DFT results

We ran DFT-r2SCAN on CsHSO4 (#14) and found that its Vzz(Cs) is 2.67 ×10²¹ V/m², its η of the EFG at Cs is 0.82, its size of the Cs NMR quadrupolar coupling CQ is 0.221 MHz, its highest pure quadrupole resonance frequency of cesium is 0.044 MHz, its Vzz(H) is 2.33 ×10²¹ V/m² and its η of the EFG at H is 0.17. We ran DFT-r2SCAN on Mg5Ag6Al (Immm) and found that its unscreened Drude plasma energy is 7.47 eV, its minimum unscreened plasma energy over polarizations is 7.20 eV, its energy of the lowest-lying plasmon is 8.18 eV, its localised surface plasmon Q factor (−ε1/ε2) for 633 nm light is 0.24, its solar absorptance of an opaque sample is 22 % and its luminous transmittance of a 10 nm thick film is 16 %. We ran DFT-r2SCAN on AlInZr4 (#12) and found that its C46 is -5.1 GPa. When GaPd5Y (#123) is calculated with DFT-r2SCAN (remark: metallic, and in good metals electrons carry most of the heat), the electron thermal conductivity ke at 300 K (WF law) is 80 W m⁻¹ K⁻¹, the ratio of bulk modulus to shear modulus is 2.88, the longitudinal sound velocity vL is 4.59 km/s, the vt is 2.23 km/s, the Debye-averaged speed of sound is 2.51 km/s, the Debye temperature (ΘD) is 292 K and the κ_min is 0.77 W m⁻¹ K⁻¹. When C6H14CuO8 (#14) is calculated with r²SCAN+rVV10, the spontaneous magnetization is 0.050 T. We ran DFT-r2SCAN on Ir5NiHf6 (#71) and found that its imaginary dielectric function ε2 (interband only) at 0.5 eV is 83, its imaginary dielectric function ε2 (interband only) at 0.75 eV is 74, its imaginary dielectric function ε2 (interband only) at 1 eV is 43, its imaginary dielectric function ε2 (interband only) at 1.25 eV is 22, its imaginary dielectric function ε2 (interband only) at 1.5 eV is 14 and its imaginary dielectric function ε2 (interband only) at 2 eV is 11. We ran DFT-HSE06 on NdSI (#166) (remark: 4f levels left out) and found that its computed band gap Eg is 3.27 eV. We ran r²SCAN+U on UKRb2Cl8 (#10) and found that its electron density-of-states effective mass is 13 m_0, its Nc at 300 K is 1.2e+21 per cm³, its energy separation to the next conduction band of the same spin is 0.00 eV, its absolute energy difference between the majority- and minority-spin conduction band edges is 0.45 eV, its hole effective mass mh* is 16 m_0 and its mh* (DOS) is 10 m_0. When MgPt4Ge2 (P42/mnm) is calculated with DFT-r2SCAN, the unscreened Drude plasma energy is 4.60 eV, the minimum unscreened plasma energy over polarizations is 4.33 eV, the energy of the lowest-lying plasmon is 16.94 eV, the localised surface plasmon Q factor (−ε1/ε2) for 633 nm light is 0.05, the solar absorptance of an opaque sample is 39 % and the luminous transmittance of a 10 nm thick film is 23 %. When SnSc3CN (#164) is calculated with DFT-r2SCAN, the C local moment is 0.10 μB. When Li3AgAt4 (I-42m) is calculated with r²SCAN shifted to the HSE06 gap + SOC, the ordinary index no at 589 nm (E ⊥ c) is 2.19 and the refractive index n in the crystallographic c direction at λ = 589 nm is 2.18. When KBa4As3O (I4/mcm) is calculated with r²SCAN+rVV10, the E above hull is 0.0 meV atom⁻¹, the cohesive energy is 4.03 eV per atom and the D_calc is 4.95 g cm⁻³.